compound  space group  case  theory  remark  result
HfAgZn2  Fm-3m  -  DFT-HSE06  doubtful: it includes the strain energy of another functional's geometry  formation energy -0.04 eV per atom
MgAuF5  P-1  -  DFT-PBEsol  -  formation energy -2.10 eV per atom
LaBr3  Cmcm  constrained to the NdBr3 lattice  rev-vdW-DF2  -  mean distance to the nearest neighbour 2.999 Å; mean distance from the La site to its 8 nearest neighbours 3.041 Å
Sc9Al3N2  P-3m1  at 16 GPa  DFT-HSE06  -  computed band gap 0.00 eV